K2LiMnCO7P (space group P2_1/m)
functional: r²SCAN+U
potassium electric field gradient (Vzz): 1.85 ×10²¹ V/m²
asymmetry parameter η of the K EFG tensor: 0.80
K quadrupolar coupling constant CQ (absolute value): 2.70 MHz
frequency of the uppermost K NQR line: 1.49 MHz
lithium electric field gradient (Vzz): -0.48 ×10²¹ V/m²
asymmetry parameter η of the Li EFG tensor: 0.40

KLaPo2 (space group R-3m)
functional: r²SCAN+rVV10
potassium electric field gradient (Vzz): -0.52 ×10²¹ V/m²
asymmetry parameter η of the K EFG tensor: 0.00
K quadrupolar coupling constant CQ (absolute value): 0.756 MHz
frequency of the uppermost K NQR line: 0.378 MHz
lanthanum electric field gradient (Vzz): 1.09 ×10²¹ V/m²
asymmetry parameter η of the La EFG tensor: 0.00

ordered Ba0.5Sr0.5In3 (space group P-6m2)
functional: DFT (r2SCAN)
barium electric field gradient (Vzz): -2.12 ×10²¹ V/m²
asymmetry parameter η of the Ba EFG tensor: 0.00
Ba quadrupolar coupling constant CQ (absolute value): 12.1 MHz
frequency of the uppermost Ba NQR line: 6.04 MHz
strontium electric field gradient (Vzz): -1.09 ×10²¹ V/m²
asymmetry parameter η of the Sr EFG tensor: 0.00

CrMgCaO4F (space group C2/c)
functional: r²SCAN+U
fluorine electric field gradient (Vzz): -3.65 ×10²¹ V/m²
asymmetry parameter η of the F EFG tensor: 0.50

NaBrO2·3H2O (space group P-1)
functional: r²SCAN+rVV10
sodium electric field gradient (Vzz): 0.55 ×10²¹ V/m²
asymmetry parameter η of the Na EFG tensor: 0.70
Na quadrupolar coupling constant CQ (absolute value): 1.38 MHz
frequency of the uppermost Na NQR line: 0.746 MHz
bromine electric field gradient (Vzz): -107 ×10²¹ V/m²
asymmetry parameter η of the Br EFG tensor: 0.38

SnGaPt5 (space group P4/mmm)
functional: DFT (r2SCAN)
gallium electric field gradient (Vzz): -1.24 ×10²¹ V/m²
asymmetry parameter η of the Ga EFG tensor: 0.00
Ga quadrupolar coupling constant CQ (absolute value): 5.11 MHz
frequency of the uppermost Ga NQR line: 2.56 MHz
tin electric field gradient (Vzz): -8.49 ×10²¹ V/m²
asymmetry parameter η of the Sn EFG tensor: 0.00

PdIrLaSb2 (space group P4/nmm)
functional: DFT (r2SCAN)
lanthanum electric field gradient (Vzz): 1.78 ×10²¹ V/m²
asymmetry parameter η of the La EFG tensor: 0.00
La quadrupolar coupling constant CQ (absolute value): 8.87 MHz
frequency of the uppermost La NQR line: 1.90 MHz
palladium electric field gradient (Vzz): -1.94 ×10²¹ V/m²
asymmetry parameter η of the Pd EFG tensor: 0.00

Hg7K2 (space group P-3m1)
functional: DFT (r2SCAN)
potassium electric field gradient (Vzz): -0.18 ×10²¹ V/m²
asymmetry parameter η of the K EFG tensor: 0.00
K quadrupolar coupling constant CQ (absolute value): 0.268 MHz
frequency of the uppermost K NQR line: 0.134 MHz